Calculated properties

Crystal & Symmetry & Theory & Remark & ΔE$_{mix}$ vs. Immm Sr$_3$SiCl$_2$ and Immm Pb$_3$SiCl$_2$ [meV/atom] \\
\hline
monoclinic SrPb$_5$Si$_2$Cl$_4$ & C2/m, No. 12 & r²SCAN+SOC & doubtful: it includes the strain energy of another functional's geometry & -88.59 \\